Simulation summary

1. monoclinic ScHfFe2Al4 (space group Pm): r²SCAN formation energy from the elements -0.33 eV/atom
2. MgPt12In3 (space group P4/mmm): r²SCAN formation energy from the elements -0.48 eV/atom
3. CaAuCd (space group Pnma): r²SCAN formation energy from the elements -0.67 eV/atom
4. tetragonal La2ZrPt4Ge3 (space group P-4m2): r²SCAN formation energy from the elements -1.05 eV/atom
5. tetragonal Mg5Au4Zn (space group P4/mmm): r²SCAN formation energy from the elements -0.51 eV/atom
6. tetragonal ScNiCu2 (space group I4/mmm): r²SCAN formation energy from the elements -0.25 eV/atom
7. tetragonal PaPS (space group I4/mmm): r²SCAN formation energy from the elements -1.53 eV/atom
8. C3H16F7N (space group P63): r2SCAN+rVV10 formation energy from the elements -1.00 eV/atom
9. tetragonal MnPd9Bi2 (space group P4/mmm): r²SCAN formation energy from the elements -0.29 eV/atom
10. monoclinic Na2Ni2RuO6 (space group C2/m): r2SCAN+U formation energy from the elements -1.39 eV/atom
11. NiRhIrPt (space group P4mm): r²SCAN formation energy from the elements -0.04 eV/atom
12. tetragonal Mn2CoPt9 (space group P4/mmm): r²SCAN formation energy from the elements -0.38 eV/atom
13. monoclinic Rb2GeB4O9 (space group P2_1): r²SCAN formation energy from the elements -2.43 eV/atom
14. hexagonal GdYAl6 (space group P-6m2): r²SCAN formation energy from the elements -0.46 eV/atom
15. KCrV2O7 (space group P2/c): r2SCAN+U formation energy from the elements -2.39 eV/atom
16. orthorhombic MnGeOS (space group Pbca): r²SCAN formation energy from the elements -1.00 eV/atom
17. orthorhombic Rb2LiGeI5 (space group Cmc2_1): r2SCAN+rVV10 formation energy from the elements -1.17 eV/atom
18. tetragonal CuF2 (space group P4_2/mnm): r2SCAN+U formation energy from the elements -1.87 eV/atom [lab value: CuF2 (P21/c): formation enthalpy = -533 kJ/mol]
19. LaRuGa2 (space group Pnma): r²SCAN formation energy from the elements -0.64 eV/atom
20. hexagonal MgPdP (space group P-62m): r²SCAN formation energy from the elements -0.66 eV/atom
21. orthorhombic Ca6Rh2Ag (space group Immm): r²SCAN formation energy from the elements -0.30 eV/atom
22. orthorhombic CaPdGe (space group Imm2): r²SCAN formation energy from the elements -0.83 eV/atom
23. monoclinic Al2O3 (space group Pm): r²SCAN formation energy from the elements -3.19 eV/atom [lab value: Al2O3 (corundum (α), R-3c): formation enthalpy = -399.09 kcal/mol (298 K)]
24. tetragonal TbCo2B2 (space group I4/mmm): r²SCAN formation energy from the elements -0.53 eV/atom